Calculated properties

| compound | method | remark | result |
|---|---|---|---|
| InGaAs (In fraction 0.75)/AlAsSb (Sb fraction 0.375) heterojunction on InP(110) | HSE06 + SOC | - | conduction-band edge of the second layer above that of the first layer 0.926 eV; valence-band edge of the first layer above that of the second layer 0.170 eV; theoretical band gap Eg of the first layer 0.473 eV; theoretical band gap Eg of the second layer 1.568 eV |
| In0.0625Al0.875Ga0.0625As/InGaP (In fraction 0.3125) heterojunction on GaAs(001) | HSE06 + SOC | - | conduction-band edge of the second layer above that of the first layer 0.085 eV; valence-band edge of the first layer above that of the second layer -0.041 eV; theoretical band gap Eg of the first layer 1.917 eV; theoretical band gap Eg of the second layer 1.960 eV |
| PbZr0.25Hf0.75O3/barium titanate heterojunction on BaTiO3(001) | a dielectric-dependent hybrid + SOC | this method failed a lab check: barrier for electrons | conduction-band edge of the second layer above that of the first layer -0.241 eV |
| GaAs0.375P0.1875Sb0.4375/InP on InP(001) | HSE06 + SOC | - | conduction-band edge of the second layer above that of the first layer -0.178 eV; valence-band edge of the first layer above that of the second layer 0.754 eV; theoretical band gap Eg of the first layer 0.807 eV; theoretical band gap Eg of the second layer 1.384 eV |